## Sc4BiAs2 (Cmcm)
DFT (r2SCAN) results
nearest neighbours (Sc–As): 2.63 Å
nearest neighbours (Sc–Bi): 2.98 Å

## La<sub>5</sub>Bi<sub>4</sub>Sb (I4/m)
r2SCAN+rVV10 results
nearest neighbours (La–Sb): 3.27 Å
nearest neighbours (La–Bi): 3.30 Å

## Hf<sub>2</sub>Ni<sub>2</sub>Ga (Cmmm)
DFT (r2SCAN) results
nearest neighbours (Ni–Ga): 2.43 Å
nearest neighbours (Hf–Ni): 2.62 Å

## Pu<sub>2</sub>CuSi<sub>2</sub> (C2/m)
DFT (r2SCAN) results
nearest neighbours (Cu–Si): 2.43 Å
nearest neighbours (Pu–Si): 2.96 Å